Calculated properties

According to transition-state theory on r2SCAN+rVV10 (no better than guessing on published processes), the initial uptake of (cyclopentadienyl)tris(dimethylamido)hafnium after the inhibitor acetic acid (100 Pa; a full layer wherever it stays) on pair of bare W(110) and, as its reference, amorphous SiO2 with 4.1 OH/nm² (precursor at 10 Pa) (remark: this method missed its lab check on sticking probabilities; first steps on ideal surfaces, not a film's selectivity; one patch of a glass that a learned potential made; the slab has a lower form; this approach missed its lab check on selectivity; uptake on SiO2 may be too low; uptake on W(110) is rough) has a log10 of the uptake selectivity for W(110) over SiO2 (ratio of rates) at 150 °C of -43.0 and a log10 of the uptake selectivity for W(110) over SiO2 (ratio of rates) at 250 °C of -35.2.